Computed values

| Crystal | Symmetry | Case | Method | Remark | Result | measured |
|---|---|---|---|---|---|---|
| KTlPb2Cl6 | R3, rhombohedral | - | PET-MAD-S 1.6 (machine-learned potential) | without LO-TO splitting | highest zone-center phonon 244 cm-1 | - |
| InGa5P3As3 | P3m1, trigonal | - | PET-MAD-S 1.6 (machine-learned potential) | - | formation energy -0.42 eV/atom | - |
| In5NAs4 | R3m, rhombohedral | - | PET-OMAD-S (machine-learned potential) | without LO-TO splitting | highest zone-center phonon 495 cm-1 | - |
| Nb2In | I4/mmm, tetragonal | - | WC | - | volume 18.9 Å³/atom | - |
| ZrNi2Si2 | I4/mmm | +1.5% uniaxial strain along [001], other dimensions held | MS1 | - | theoretical band gap 0.00 eV | - |
| V3Zn6Al2Ga | C2/m, monoclinic | at 2 gigapascals | BEEF-vdW | - | theoretical band gap 0.00 eV | - |
| BaWSe4 | I41/a, tetragonal | - | GW (G0W0@r2SCAN) | - | theoretical band gap 2.14 eV | - |
| ordered Sn0.75Ge0.25 | P-4m2, tetragonal | - | PET-MAD-S 1.6 (machine-learned potential) | - | volume 32.3 Å³/atom | - |
| W2IrPt | Cmmm | - | WC | doubtful: it includes the strain energy of another functional's geometry | energy relative to the Pmm2 structure 55.03 meV/atom | - |
| ZrPtSSe3 | P3m1 | - | r2SCAN+D3(BJ) | - | formation energy -1.08 eV/atom | - |
| Zn2SO | Pmc21, orthorhombic | - | HSE06 | - | volume 15.5 Å³/atom | - |
| Hg2MnZnS2Se2 | Cm, monoclinic | - | optB88-vdW | not the ground state | theoretical band gap 0.00 eV | - |
| B3N2P | I-4m2, tetragonal | at 5 gigapascals | PBEsol | - | volume 7.5 Å³/atom | - |
| YRh4CuGa2 | P4/mmm, tetragonal | - | PBEsol | without LO-TO splitting | highest zone-center phonon 252 cm-1 | - |
| LiBa2RuO6 | Fm-3m, cubic | - | PBEsol | - | volume 12.7 Å³/atom | - |
| SnS2 | P42/nmc, tetragonal | - | r2SCAN+D3(BJ) | - | density 3.921 g/cm³; mean distance to the nearest neighbour 2.413 Å; lattice constant a 3.757 Å; lattice constant c 10.97 Å; mean distance from the Sn site to its 4 nearest neighbours 2.413 Å | SnS2 (P-3m1): density = 4.5 g/cm³ (288 to 298 K) |